With DFT-HSE06, we obtain for an O vacancy with added F near the interface of amorphous HfO2 on amorphous In2O3 (0.6 Å into the amorphous In2O3 from interface 1) (remark: one site in one model; a lower state of another sort isn't counted; a lower structure may be missing; not checked against measurements) a binding energy (positive if bound) relative to interstitial F 5.8 Å into the amorphous In2O3 (Fermi level at the VBM of amorphous In2O3) of 1.36 eV and a binding energy (positive if bound) relative to interstitial F 5.8 Å into the amorphous In2O3 (Fermi level at mid-gap of amorphous In2O3) of 1.36 eV.
Calculations on a C atom (bonded to 3 H and Pt; one of 2 alike) of intact adsorbed Pt(MeCp)Me3 on bare monoclinic-phase HfO<sub>2</sub> (-111) substrate (adsorbed at an areal density of 0.76/nm²) with HSE06 ΔSCF on r2SCAN+rVV10 geometries (remark: its lab check passed, but had no case like this) yield a core-level C 1s binding energy (from the vacuum level of the adsorbate-free surface, calibrated to one measured line) of 289.32 eV.
With DFT-HSE06, we obtain for a chlorine–carbon defect pair (ClO–CAl) in α-Al<sub>2</sub>O<sub>3</sub> in R-3c (charge +1, spin 1/2, about C1 symmetry, nucleus: Al with 6 O at 1.81 to 2.04 Å, 3.03 Å from the atom with the most spin) (remark: the isotropic part lacks core polarization) a principal ²⁷Al hyperfine value (smallest in size) of 16.8 MHz, a principal ²⁷Al hyperfine value (middle in size) of 17.0 MHz and a principal ²⁷Al hyperfine value (largest in size) of 22.2 MHz.
Calculations on a vacancy–lanthanum defect pair (VO–LaZr) in monoclinic ZrO<sub>2</sub> in P2<sub>1</sub>/c (charge -2, spin 1/2, on the O site with 3 Zr at a mean 2.09 Å, about C1 symmetry, nucleus: Zr with 6 O at 2.05 to 2.35 Å, 3.31 Å from the atom with the most spin) with DFT-HSE06 (remark: hardly checked against measurements for such a metal; much of the isotropic part may be the PAW potential's error; the isotropic part is numerically unsure by about 3 MHz; the orbital term is left out, and may be large; the isotropic part lacks core polarization) yield a principal ⁹¹Zr hyperfine value (smallest in size) of 5.90 MHz, a principal ⁹¹Zr hyperfine value (middle in size) of 8.59 MHz and a principal ⁹¹Zr hyperfine value (largest in size) of 16.6 MHz.
With ωB97M-V/C-PCM//B3LYP-D4, we obtain for the aqueous cleavage of the Ge-Si bond of Ge(OH)-Si at a corner of a ten-atom cage cut from silicon and capped with H, as on a (111) face, with Si elsewhere (a cluster model of SiGe) by water (+3 explicit H2O, pure H2O, direct, no adduct) (remark: this method missed its lab check; ωB97M-V's barriers for Ge and SiGe are far above those from measured etch rates) a Gibbs energy barrier at 25 °C (largest rise from the reactants or any minimum reached first) of 162.1 kJ/mol and a log10 of the Eyring rate per bond in s⁻¹ (25 °C, in pure water) of -15.6.
With RPBE on rescaled r2SCAN geometries, we obtain for the Mg-Mg pair (Mg on Cu's site) in Cu in Fm-3m (supercell, N<sub>sites</sub> = 108) (remark: not checked against measurements; only an order of magnitude, with no vibrational entropy) a log10 of the equilibrium pairing constant (the pairs' concentration over the product of the lone atoms', all per host atom, in dilute solution at 100 °C) of 1.3 and a log10 of the equilibrium pairing constant (the pairs' concentration over the product of the lone atoms', all per host atom, in dilute solution at 400 °C) of 1.3.
With HSE06-D3(BJ)//r2SCAN+rVV10, we obtain for the reaction Ga* + Cl* + NH3(g) → Ga(NH2)* + HCl(g) at a top Ga atom (originally bonded to 3 N and 2 Cl) on GaN(0001), with three Cl for every four top Ga atoms (1.05 nm² cell) (remark: not checked against measurements; the polar slab has an unscreened field) a reaction energy of the ligand's uptake of 0.19 eV.
Calculations on WH<sub>3</sub>(O)F + SiH<sub>4</sub> → WH<sub>4</sub>(O) + SiH<sub>3</sub>F (gas-phase ligand exchange) with ωB97X-D3(BJ) yield a reaction entropy at 298 K and 1 bar of 17.7 J/(mol K) and a zero-point contribution to the reaction enthalpy of -1.6 kJ/mol.
With DFT-r2SCAN, we obtain for one impact of a neutral 35 eV Ar atom on free h-BN monolayer in vacuum (incident along the normal, aimed at a point 0.1 Å from the highest B atom, on a line that passes 0.10 Å from B at the top and 1.38 Å from N at the top, slab at 0 K, at the moment of the greatest force on the projectile) (remark: not checked against measurements; one trajectory, not a mean) a potential energy (relative to the slab at rest and the projectile far away) of 17.39 eV.
Calculations on the decomposition of NH<sub>2</sub>* to NH* and H* on the Sc/Si-terminated (010) surface of ScSi indexed with c < a < b with r2SCAN+rVV10//rev-vdW-DF2 (remark: the same calculation in rev-vdW-DF2 missed its lab check) yield an activation barrier from the adsorbed reactant of 2.09 eV.
Calculations on a niobium–gallium defect pair (NbSn–GaSn) in rutile SnO<sub>2</sub> in P4<sub>2</sub>/mnm (global-minimum configuration found for each charge state) with HSEsol (remark: not checked against measurements) yield a lowest principal value of the elastic dipole (positive if it expands the crystal) (charge 0) of -12.6 eV, a middle principal value of the elastic dipole (positive if it expands the crystal) (charge 0) of -10.9 eV and a highest principal value of the elastic dipole (positive if it expands the crystal) (charge 0) of -5.3 eV.
With DFT-r2SCAN, we obtain for substitutional Co_Ti at the coincidence-site interface of C54-structure TiSi<sub>2</sub>(001) with WC-structured TaN(0001) terminated by Ta (1.38 nm² per solute atom, 7:19 coincidence of surface unit cells, 4.2° in-plane rotation, strain in TaN of -1.2% and -1.8%, a-axis shortest and c-axis longest) (remark: this method missed its lab check; an idealized interface, with no sites tried inside the TaN; may depend strongly on the coverage; the host has moments that may be an artifact; the fracture surfaces are metastable; the conductor would break within itself first) a Rice-Wang change in the work of separation per solute atom (negative if embrittling) (solute on the TaN fracture surface) of 1.08 eV and a change in the work of separation per area (solute on the TaN fracture surface) of 0.13 J/m².
With DFT-r2SCAN, we obtain for a Ga atom (bonded to 5 O at 1.88 to 2.11 Å) in non-crystalline In-Ga oxide of metal composition In:Ga = 2:1 (melt-quench model no. 6, without defects) (remark: such values missed their lab check; a learned potential made the glass) a quadrupole coupling C_Q of ⁷¹Ga of -19.3 MHz and a field-gradient asymmetry η of 0.44.
With PBEsol + Boltzmann transport, we obtain for LiIr<sub>3</sub> in Imm2 (remark: the same calculation in r2SCAN missed its lab check) a phonon-limited resistivity at 673 K (along a) of 22.4 μΩ cm, a phonon-limited resistivity at 673 K (along b) of 57.4 μΩ cm, a phonon-limited resistivity at 673 K (along c) of 41.2 μΩ cm and a phonon-limited resistivity at 673 K (averaged over directions) of 34.7 μΩ cm.
Calculations on (0001)-oriented wurtzite Ga<sub>0.67</sub>Sc<sub>0.33</sub>N between shorted (110)-oriented tungsten electrodes (8 cation planes, ordered, zigzag minority-cation chains, bcc W matched to film, single domain) with LDA on r2SCAN+rVV10 geometries (remark: the same calculation in r2SCAN+rVV10 missed its lab check; an interface reacted; includes any change in the interface's bonding) yield a change in the electron barrier on polarization switching (pointing away from the electrode minus toward it) of -0.61 eV.
With DFT-r2SCAN, we obtain for an H atom (neighbours In at 1.86 Å (which has 3 O), In at 1.88 Å (5 O); nearest O at 2.56 and 2.66 Å) at an O vacancy with one H 2.3 Å away (charge -1; as H on metal; the missing O was bonded to 2 In and 2 Ga; the metals nearest to the vacant site are In at 1.8 Å, Ga at 2.2 Å, In at 2.4 Å, Ga at 2.4 Å and In at 2.8 Å) in amorphous In-Ga-Zn oxide (In:Ga:Zn = 3:2:1) (remark: such values missed their lab check, which had only other elements; a learned potential made the glass; metals trap two of the electrons, and in HSE06 such forms are almost never as stable as charge +1) a quadrupole coupling C_Q of ²H of 0.052 MHz and a field-gradient asymmetry η of 0.55.
With r2SCAN ΔSCF on r2SCAN+rVV10 geometries, we obtain for an N atom (in C8H24N4Ta; bonded to 2 C and Ta, and to Zn of the surface) of the adsorbed product of the step O-H* + Ta(NMe2)5 → O-Ta(NMe2)4* + HNMe2 on hydroxylated wurtzite ZnO(0001), with 5.6 bridging OH per nm² (coverage 0.92 per nm²) (remark: not checked against measurements; the slab has an unscreened polarization field; the product may have lower forms) a core-level N 1s binding-energy shift (relative to N bonded to 2 C and Ta in gaseous Ta(NMe2)5, a mean over 5 such atoms) of -1.96 eV, an initial-state part of the N 1s shift (relative to N bonded to 2 C and Ta in gaseous Ta(NMe2)5, a mean over 5 such atoms) of -0.97 eV and a final-state (screening) part of the N 1s shift (relative to N bonded to 2 C and Ta in gaseous Ta(NMe2)5, a mean over 5 such atoms) of -0.99 eV.
Calculations on the reaction CH3CC* → CH2CC* + H* on Al/Ru-terminated RuAl(110) with RPBE//rev-vdW-DF2 (remark: not checked against measurements) yield a reaction energy (each species adsorbed separately) of 0.21 eV.
Calculations on a Zr atom (in C9H17N2Zr; bonded to 2 N and 5 C, and to F of the surface) of reacted ZrCp(NMe2)3 (split into C9H17FN2Zr (with F from the slab, with no bond to the surface) and C2H6N (on Si)) on α-cristobalite SiO<sub>2</sub>(101) surface with 4.9 F atoms per nm² (adsorbed at an areal density of 0.61/nm²) with r2SCAN on r2SCAN+rVV10 geometries (remark: other products may be lower) yield a Bader charge of Zr (ground state) of 2.35 e, a Bader charge of Zr (with the core hole, counting its charge) of 2.26 e and an adsorbate's gain of Bader electrons with the core hole (which overstates the charge transfer) of 0.13.
With r2SCAN+rVV10, we obtain for (0001)-oriented wurtzite Al<sub>0.67</sub>Sc<sub>0.33</sub>N between shorted (111)-oriented platinum electrodes (8 cation planes thick, ordered alloy with zigzag chains of the rarer cation, fcc Pt strained to fit the film, single domain, with In in place of all the outermost cations at its top interface, polarized toward the top interface, planes counted from the interface that the polarization points away from) (remark: not checked against measurements) an out-of-plane polar cation-anion offset in cation plane 1 of 0.47 Å, an out-of-plane polar cation-anion offset in cation plane 2 of 0.55 Å, an out-of-plane polar cation-anion offset in cation plane 3 of 0.55 Å, an out-of-plane polar cation-anion offset in cation plane 4 of 0.54 Å, an out-of-plane polar cation-anion offset in cation plane 5 of 0.54 Å and an out-of-plane polar cation-anion offset in cation plane 6 of 0.53 Å.
Calculations on nickel hopping between interstitial positions in Hf in P6<sub>3</sub>/mmc with PBEsol on r2SCAN geometries (remark: not checked against measurements; a lower path may be missing) yield a solution energy at the highest saddle (against bulk Ni) of 1.57 eV.
Calculations on oxygen vacancy in amorphous indium–magnesium oxide (In:Mg atomic ratio 5:1) (averaged across sites, E<sub>F</sub> at the CBM, relative to half the O<sub>2</sub> energy) with HISS (remark: a learned potential made the glass; not checked against measurements) yield a formation energy (charge +2) of 3.18 eV.
With r2SCAN+rVV10 + harmonic transition-state theory on rescaled r2SCAN geometries and vibrations, we obtain for phosphorus hopping between interstitial positions in W in Pm-3n (p(PH<sub>3</sub>) = p(H<sub>2</sub>) = 1 bar, assuming a dilute solution and no compound formation) (remark: not checked against measurements) a log10 of the permeability in atoms/(m s) (100 °C) of -34.3, a log10 of the permeability in atoms/(m s) (400 °C) of -8.7 and a log10 of the permeability in atoms/(m s) (800 °C) of 3.3.
Calculations on a free-standing 1.28 nm diameter [110] nanowire of HfN in Fm-3m (36 atoms per unit cell, composition Hf<sub>18</sub>N<sub>18</sub>, T = 300 K, transport along the wire axis) with RPBE on rescaled r2SCAN geometries (remark: not checked against measurements; another spin state competes) yield a ballistic conductance of 3.78 G₀, a ballistic conductance per cross-sectional area of 0.222 ×10¹⁵ S/m², a ratio to the bulk's ballistic conductance per area of 0.196, a ratio to the bulk's conductivity (at the same constant relaxation time) of 0.0577 and a share of the ballistic conductance in the majority spin channel of 59 %.
Calculations on Ti on Zr's site in a stack of amorphous ZrO2 between TiN(001) electrodes with 5.2 more O per nm² (2.3 Å from the electrode's outer plane at interface 1, at a site bonded to 1 N + 6 O, 8.6×10¹³ per cm²) with DFT-HSE06 (remark: one site in one model) yield a number of Bader electrons that the electrode gains from the defect of -0.03 and a Bader charge of the Ti atom of 2.38 e.
With RPBE//rev-vdW-DF2, we obtain for the reaction 21/5 CuAl(s) + [CuI]3(g) → 4/5 Cu9Al4(s) + AlI3(s) (remark: this method missed its lab check, putting depositions too far uphill) an electronic reaction energy of -1.96 eV, a reaction free energy with each gas at 1 bar (200 °C) of -0.97 eV, a reaction free energy with each gas at 1 bar (300 °C) of -0.78 eV and a reaction free energy with each gas at 1 bar (400 °C) of -0.60 eV.
Calculations on the reaction TiBr<sub>4</sub>* + H* → TiBr<sub>3</sub>* + HBr* on Al-terminated Al<sub>3</sub>Ti(110) precovered with 17.1 H per nm² (1.4 nm² surface supercell) with RPBE//rev-vdW-DF2 (remark: the barrier may be too high, as the path starts above the reactants' lowest state; the layer rearranges into a higher form than its reference, and a lower one may exist; the search may have missed a lower arrangement of the layer; it binds differently on the clean surface; the clean surface's value is doubtful) yield an energy of the transition state less that on the clean surface, both relative to the gas of 2.14 eV.
Calculations on a hydroxyl's O at an O vacancy holding two H (charge +2) in amorphous multicomponent oxide with In, Ga and Zn cations in a mole ratio of 3:1:1 with r2SCAN ΔSCF (remark: a learned potential made the glass; some sites include a lasting rearrangement of the glass) yield a scatter (1σ) of the core-level O 1s binding-energy shift (over 8 sites) of 0.45 eV.
Calculations on a Si atom (bonded to N and 3 C) of intact adsorbed trimethyl(pyrrolidino)silane on hydroxylated anatase TiO<sub>2</sub>(001) surface (4.7 terminal OH/nm²) (adsorbed at an areal density of 0.78/nm²) with r2SCAN on r2SCAN+rVV10 geometries (remark: the real surface's full reconstruction is left out; at best metastable, as a reacted form is lower) yield a Bader charge of Si (ground state) of 2.84 e, a Bader charge of Si (with the core hole, counting its charge) of 2.07 e and an adsorbate's gain of Bader electrons with the core hole (which overstates the charge transfer) of 0.12.
Calculations on gaseous V(vinyl)4 (name: tetravinylvanadium) with binary-encounter-Bethe (BEB) theory on G0W0 levels//ωB97X-D3(BJ) (remark: not checked against measurements) yield a total electron-impact ionization cross section at 10 eV of 0.222 Å², a total electron-impact ionization cross section at 12 eV of 2.09 Å², a total electron-impact ionization cross section at 15 eV of 5.21 Å², a total electron-impact ionization cross section at 20 eV of 11.0 Å², a total electron-impact ionization cross section at 30 eV of 19.0 Å² and a total electron-impact ionization cross section at 50 eV of 25.2 Å².
Calculations on gold at the cadmium position (AuCd) in zinc-blende CdTe (M<sub>tot</sub> = 1 μ_B at q = 0, M<sub>tot</sub> = 0 μ_B at q = -1) with DFT-HSE06 (remark: from an extrapolated curve; such barriers missed their lab check, and real ones can be far lower) yield a classical capture barrier from the configuration-coordinate curves (hole capture at charge -1) of 0.12 eV.
With LAK on r2SCAN geometries, we obtain for Tl-substituted 4H-SiC (P63mc, dopant concentration 7.6×10²⁰ cm⁻³, 1.56% of C positions) (dopants: neutral and periodic, site: hexagonal, neighbors: 4 Si, lattice: undoped r2SCAN, site symmetry: 3m, SOC: off) (remark: not checked against measurements; another form is close in energy, and other methods may prefer it) a band velocity relative to the undoped band's (corrected for the array's band folding, valence band, at the level that one hole per dopant would reach) of 0.92, a spectral weight kept by the unfolded band (valence band, at the level that one hole per dopant would reach) of 84 %, a share of the band on Tl (valence band, at the level that one hole per dopant would reach) of 0.4 % and a share of the band on the replaced atom before doping (valence band, at the level that one hole per dopant would reach) of 1.2 %.